| crystal | symmetry | case | functional | remark | result |
|---|---|---|---|---|---|
| lead iodide (PbI2) | Pbcn | - | r2SCAN+rVV10 | - | magnetic moment 0.00 Bohr magnetons per atom |
| SrCdAsH | P3m1 | - | DFT-r2SCAN | - | r2SCAN electronic dielectric constant 8.76 |
| SrTl2 | P63/mmc | - | DFT-r2SCAN | - | density 8.74 g/cm³; ΔE vs. competing phases -45 meV atom⁻¹; cohesive energy (E_coh) 2.43 eV/atom; electronic DOS g(EF) 0.19 per eV per atom |
| K16O7(O2) | Immm | - | r2SCAN with independent particles and HSE06's gap, at long wavelengths | - | IPA birefringence Δn(0) in the static limit 0.022; long-wavelength refractive index (IPA) 1.68 |
| lithium hexafluorotantalate (LiTaF6) | R-3 | - | DFT-r2SCAN | - | density 4.73 g/cm³ |
| MgPdAs | I4/mmm | - | DFT-r2SCAN | - | planar-surface αs 46 %; −ε1/ε2 at 633 nm 0.23; reflectivity at 633 nm 48 %; daylight transmittance at a film thickness of 10 nm 45 %; reflectance contrast between polarisations at 633 nm 11 points; intermediate-to-maximum principal plasma frequency ratio 1 |
| NaTl2GaF6 | Fm-3m | temperature: 300 | Boltzmann equation in r2SCAN | - | r2SCAN direction-averaged lattice thermal conductivity κL at 300 K 0.89 W/mK |
| tin monoxide (SnO) | Cmce | - | r2SCAN+rVV10 | - | largest principal effective mass of holes 4.93 m_0; vertical energy spacing from the valence band edge to the next band below 1.71 eV; smallest vertical gap to the next band up among states near the conduction band edge 0.78 eV; minimum VB1–VB2 splitting over states near the VBM 1.24 eV; smallest principal electron effective mass in the layer plane 0.26 m_0; in-plane electron mass anisotropy m*_max/m*_min 1.1 |
| Ba3SbBr3 | Pm-3m | - | DFT-HSE06 | - | calculated minimum direct band gap 1.55 eV |
| delafossite copper aluminum oxide | R-3m | temperature: 300, bands: hse06, carriers: holes, doping: 19 | AMSET (r2SCAN's bands fitted to HSE06's, with spin-orbit coupling) | - | inverse hole lifetime due to polar phonons in the impurity-free crystal at 300 K 23.4 per ps |
| LiBaP | P-6m2 | - | r2SCAN, of the electrons alone, at long wavelengths | - | birefringence δ 0.403; refr. index 2.776 |
| InSn2Cl5 | I4/mcm | - | r2SCAN+rVV10 | - | ΔHf -1.17 eV/atom |
| AgBiAs2S6 | P312 | - | DFT-HSE06 | - | volume 28.3 Å³/atom |
| CdP4 | P21/c | - | DFT-r2SCAN | - | magnetic moment 0.00 Bohr magnetons per atom |
| MoSi2-type Zr2Pd | I4/mmm | - | linear response in PBEsol | - | total EPC strength 0.42 |
| AgNbSiO5 | Cc | - | DFT-r2SCAN | - | density 5.05 g/cm³; ΔE vs. competing phases 22 meV atom⁻¹; cohesive energy (E_coh) 5.94 eV/atom |
| CsCuMgS2 | I-4m2 | - | r2SCAN, of the electrons alone, at long wavelengths | - | refr. index 2.125; birefringence δ 0.151 |
| bismuth tantalate (BiTaO4) | P2/c | - | DFT-HSE06 | without LO-TO splitting | ω_max(Γ) 772 1/cm |
| silver metaphosphate (AgPO3) | P2_12_12_1 | spin polarization neglected | r2SCAN+rVV10 | - | calculated minimum direct band gap 2.65 eV |
| RbC3 | P-3m1 | - | DFT-r2SCAN | - | volume 20.2 Å³/atom |
| LiTcN2 | P6_3/mmc | - | DFT-r2SCAN | - | volume 9.1 Å³/atom |
| BiSbI2 | C2/m | - | r2SCAN+D4 | - | magnetic moment 0.00 Bohr magnetons per atom |
| Sr3Mn4Hg2P6 | C2/m | - | r2SCAN+rVV10 | - | electron density-of-states effective mass 1.23 m_0; effective electron mass mn* in the direction of lowest mass 0.39 m_0; heaviest principal electron mass 1.43 m_0; interband spacing to the next-higher band at the electron band edge 0.66 eV; DOS effective mass md* for holes 2.47 m_0; hole effective mass in the lightest direction 0.48 m_0 |
| Li2MgIn4 | P4/mmm | - | DFT-r2SCAN | - | volume 21.9 Å³/atom |